{"formula": "gaseous SeH(NHtBu)", "case": "name: (tert-butylamido)hydridoselenium", "xc": "ωB97M-V//ωB97X-D3(BJ)", "remark": "the ion is at best metastable", "E(cation, optimized) − E(cation, neutral geometry) [eV]": -1.15}
{"formula": "wurtzite aluminium nitride", "sg": "No. 186", "case": "Hf-Ti pair (Hf_Al–Ti_Al), charge +1, spin 1/2, about Cs symmetry, nucleus: Ti with 4 N at 1.94 to 2.08 Å, part of the defect and with the most spin", "xc": "PBEsol on HSE06 geometries", "remark": "not checked against measurements", "⁴⁷Ti QCC [MHz]": -25.3}
{"formula": "Si/MgO(100) (single adatom, bare surface)", "xc": "r²SCAN+rVV10", "nearest-neighbor O distance at the lowest-energy site [Å]": 1.81, "height above the topmost atom of the clean surface at the most stable adsorption site [Å]": 1.90, "Bader charge at the preferred adsorption site [e]": 0.03, "size of the adatom's Hirshfeld spin moment at its lowest-energy binding site [μ_B]": 1.28}
{"formula": "gas-phase dissociative ionization e⁻ + SbCl2(OtBu) → SbCl(OtBu) + Cl⁺ + 2 e⁻", "xc": "ωB97M-V//ωB97X-D3(BJ)", "remark": "not checked against measurements", "minimum energy thermochemically required for the reaction at 0 K [eV]": 16.48}